DFT results

Q: What does r2SCAN give for MnGeTe₂ (R-3m)?
A: The formation energy per atom is -0.24 eV per atom.

Q: What does r2SCAN give for TiGe₇O₁₆ (Cmmm)?
A: The formation energy per atom is -1.99 eV per atom.

Q: What does r2SCAN give for ThYO₂N (P3m1)?
A: The formation energy per atom is -3.14 eV per atom.

Q: What does r2SCAN give for LaBiS3 (P21/c)?
A: The formation energy per atom is -1.40 eV per atom.

Q: What does r2SCAN give for SnLa₄PbS₈ (I-4)?
A: The formation energy per atom is -1.93 eV per atom.

Task: estimate the r2SCAN+rVV10 result for Au₂AgK₂ (Imm2).
Answer: formation energy per atom -0.20 eV per atom

Task: estimate the r2SCAN result for NH₄WO₃ (P-4m2).
Answer: formation energy per atom -1.18 eV per atom

Task: estimate the r2SCAN+U result for FeMnKO₄ (P2₁/m).
Answer: formation energy per atom -1.87 eV per atom

Q: What does r2SCAN give for ZnAu₄Pt₂ (I4/mmm)?
A: The formation energy per atom is -0.18 eV per atom.

Task: estimate the HSE06 result for SnPt₂O₆ (P2₁/c).
Answer: formation energy per atom -0.88 eV per atom

Task: estimate the r2SCAN+rVV10 result for BPH₄ (P3₁).
Answer: formation energy per atom -0.16 eV per atom

Q: What does r2SCAN give for MgSc₂O (R-3m)?
A: The formation energy per atom is -1.58 eV per atom.

Q: What does r2SCAN give for Ni₂CoFe (P4/mmm)?
A: The formation energy per atom is -0.10 eV per atom.

Task: estimate the r2SCAN result for V₄TiGeB₂ (I4/mcm).
Answer: formation energy per atom -0.59 eV per atom

Q: What does r2SCAN give for Gd2RuN3 (Immm)?
A: The formation energy per atom is -1.17 eV per atom.

Task: estimate the r2SCAN result for AuSi₃C₄As (P3m1).
Answer: formation energy per atom 0.01 eV per atom

Task: estimate the r2SCAN result for Zn₂SrO₃ (Immm).
Answer: formation energy per atom -2.06 eV per atom

Q: What does r2SCAN+U give for Mn₂HgSr₂Ba₂O₉ (P321)?
A: The formation energy per atom is -2.41 eV per atom.

Q: What does r2SCAN+rVV10 give for Bi₂Ac (P-1)?
A: The formation energy per atom is -0.85 eV per atom.

Task: estimate the r2SCANh result for NiMgO₂ (P4/mmm).
Answer: formation energy per atom -2.26 eV per atom

Task: estimate the r2SCAN result for Cd₄Hg₂RbCsTe₇ (Cmm2).
Answer: formation energy per atom -0.64 eV per atom

Q: What does r2SCAN give for Au₄Pt (R-3m)?
A: The formation energy per atom is 0.01 eV per atom.

Task: estimate the r2SCAN+rVV10 result for Na₃Se₄ (P-6m2).
Answer: formation energy per atom -0.77 eV per atom

Task: estimate the r2SCAN+rVV10 result for NbHfONS₂ (R3m).
Answer: formation energy per atom -1.92 eV per atom